LaZnSi (11$\bar{2}$0) surface [P6$_{3}$/mmc], 6.3 Å thick film by SevenNet-l3i5 (machine-learned potential) → γ$_{surf}$ 1.08 J m-2
YRh2Zn2 [P4/mbm], (100) surface, 10.8 Å film by HISS (remark: doubtful: it includes the strain energy of another functional's geometry) → γ$_{surf}$ 1.87 J m-2
LaAgO [P4/nmm], (100) surface, 12.0 Å film by DFT-r2SCAN → γ$_{surf}$ 0.70 J m-2
NbPtAu [Cmcm], (010) surface, 14.9 Å film by PET-MAD-S 1.6 (machine-learned potential) → γ$_{surf}$ 2.62 J m-2
hcp nickel (11$\bar{2}$0) surface [P6$_{3}$/mmc], 3.7 Å thick film by EAM (force field) → γ$_{surf}$ 2.11 J m-2; vs observed: Ni (Fm-3m): mean surface energy 2.28 J/m² (crystal-vapor)
YCu$_{2}$Ga$_{2}$ (100) surface [P4/nmm], 8.1 Å thick film by PET-OMat-S (machine-learned potential) → γ$_{surf}$ 1.24 J m-2
HgAsP (11$\bar{2}$0) surface [R3m], 5.1 Å thick film by DFT-PBEsol → γ$_{surf}$ 0.36 J m-2
ZrNiSi (001) surface [P4/nmm], 12.7 Å thick film by DFT (LDA) (remark: doubtful: it includes the strain energy of another functional's geometry) → γ$_{surf}$ 1.93 J m-2
YbB$_{6}$ (ytterbium hexaboride) [Pm$\bar{3}$m], (110) surface, 11.6 Å thick film by N12 (remark: doubtful: it includes the strain energy of another functional's geometry) → γ$_{surf}$ 3.21 J m-2
Hf$_{2}$Pt$_{3}$Pd (110) surface [P4mm], 9.7 Å thick film by DFT-PBEsol → γ$_{surf}$ 1.64 J m-2
RbKN$_{4}$ (010) surface [C2/m], 6.7 Å thick film by r2SCAN+SOC (remark: doubtful: it includes the strain energy of another functional's geometry) → γ$_{surf}$ 0.28 J m-2
SrGaAlS$_{4}$ (100) surface [P4/nbm], 11.0 Å thick film by DFT-HSE06 → γ$_{surf}$ 0.23 J m-2
AgCu$_{3}$Al$_{3}$ (11$\bar{2}$0) surface [R3m], 4.1 Å thick film by DFT-r2SCAN (remark: doubtful: the cells may differ in a second way, such as a distortion that only some of them made, so their differences needn't come from the stated change) → γ$_{surf}$ 1.21 J m-2
BaAg$_{2}$BSe$_{4}$ (100) surface [I$\bar{4}$2m], 17.0 Å thick film by SevenNet-0 (machine-learned potential) → γ$_{surf}$ 0.22 J m-2
InGaTe3 [C2], (100) surface, 6.4 Å film by MACE-MPA-0 (machine-learned potential) → γ$_{surf}$ 0.20 J m-2
YCu$_{3}$P$_{2}$ (001) surface [C2/m], 6.3 Å thick film by DFT-PBEsol → γ$_{surf}$ 1.06 J m-2
AuCuF$_{6}$ (11$\bar{2}$0) surface [R$\bar{3}$], 10.6 Å thick film by rVV10 (remark: doubtful: it includes the strain energy of another functional's geometry) → γ$_{surf}$ 0.55 J m-2
TiNi8 [I4/mmm], (100) surface, 14.9 Å film by CHGNet 0.3.0 (machine-learned potential) → γ$_{surf}$ 1.77 J m-2
LaCoO3 [Pnma], (100) surface, 5.3 Å film by DFT-r2SCAN → γ$_{surf}$ 1.40 J m-2
BaFeSi$_{3}$ (100) surface [I4mm], 6.4 Å thick film by HISS (remark: doubtful: it includes the strain energy of another functional's geometry) → γ$_{surf}$ -0.22 J m-2
tetragonal Mn2 Si2 Y1 [I4/mmm, tetragonal], (100) facet, 5.8 Å slab by DFT-PBEsol → γ$_{surf}$ 2.33 J m-2
Mg$_{2}$Rh$_{2}$Zn (100) surface [P4/mbm], 12.9 Å thick film by DFT-HSE06 (remark: doubtful: it includes the strain energy of another functional's geometry) → γ$_{surf}$ 1.66 J m-2
Ti$_{2}$TaW$_{2}$Mo$_{4}$ (100) surface [C2/m], 6.4 Å thick film by r2SCAN+SOC → γ$_{surf}$ 3.22 J m-2
ZrMoSi (001) surface [Pnma], 8.2 Å thick film by DFT-HSE06 (remark: doubtful: it includes the strain energy of another functional's geometry) → γ$_{surf}$ 2.68 J m-2
Na3AuO2 [P42/mnm], (100) surface, 4.8 Å film by DFT-PBEsol → γ$_{surf}$ 0.51 J m-2
W$_{2}$Fe$_{3}$P (10$\bar{1}$0) surface [P6$_{3}$/mmc], 4.1 Å thick film by SevenNet-0 (machine-learned potential) → γ$_{surf}$ 2.91 J m-2
HfAs (001) surface [Cmcm], 17.5 Å thick film by BEEF-vdW → γ$_{surf}$ 1.82 J m-2
TaWMo$_{2}$ (110) surface [P4/mmm], 9.0 Å thick film by DFT-r2SCAN → γ$_{surf}$ 3.12 J m-2
Ti$_{2}$V$_{4}$W$_{3}$ (11$\bar{2}$0) surface [P$\bar{3}$m1], 8.7 Å thick film by DFT-r2SCAN (remark: doubtful: a missing or small moment may come from starting with too little spin, or none) → γ$_{surf}$ 2.67 J m-2
Cs2IrClBr5 [I4mm], (100) surface, 3.7 Å film by r2SCAN+D3(BJ)-ATM (remark: doubtful: it includes the strain energy of another functional's geometry) → γ$_{surf}$ 0.19 J m-2
MnIr3 [Pm-3m], (111) surface, 8.7 Å film by DFT-r2SCAN → γ$_{surf}$ 2.31 J m-2
Rb$_{2}$PtH$_{6}$ (110) surface [Fm$\bar{3}$m], 6.0 Å thick film by sX-LDA (remark: doubtful: it includes the strain energy of another functional's geometry) → γ$_{surf}$ 0.22 J m-2